{"compound": "Ge at the (10-11)[1-210] symmetric tilt grain boundary of hcp Ru", "system": "substituted for Ru where the boundary is most open, one solute atom per 0.66 nm² of grain boundary", "method": "r²SCAN", "remark": "this method missed its lab check", "segregation energy from a substitutional site in bulk Ru (negative if bound) [eV]": 0.07}